{"formula": "a single Sb adatom at a close-packed step of Ta(110)", "xc": "transition-state theory on PBEsol", "remark": "the same calculation in r2SCAN+rVV10 missed its lab check on barriers; the prefactor is assumed, and may be tenfold off", "interlayer mass-transport rate per path, exchange mechanism, downward, at 25 °C [s⁻¹]": 0.00039, "interlayer mass-transport rate per path, exchange mechanism, downward, at 100 °C [s⁻¹]": 0.54, "interlayer mass-transport rate per path, exchange mechanism, downward, at 250 °C [s⁻¹]": 2100, "interlayer mass-transport rate per path, exchange mechanism, downward, at 400 °C [s⁻¹]": 200000}
{"formula": "one adsorbed rhodium atom at a step with a triangular microfacet (B type) on the (111) surface of aluminum", "xc": "transition-state theory on PBEsol with r2SCAN+rVV10's prefactor", "remark": "the same calculation in r2SCAN+rVV10 missed its lab check on barriers; the adatom is metastable, as it's lower once it enters or rearranges the surface; the prefactor is assumed, and may be tenfold off; only a scale, as the barrier is under 3 kT", "interlayer mass-transport rate per path, exchange mechanism, downward, at 25 °C [s⁻¹]": 2.3e+12, "interlayer mass-transport rate per path, exchange mechanism, downward, at 100 °C [s⁻¹]": 2.4e+12, "interlayer mass-transport rate per path, exchange mechanism, downward, at 250 °C [s⁻¹]": 2.6e+12, "interlayer mass-transport rate per path, exchange mechanism, downward, at 400 °C [s⁻¹]": 2.6e+12}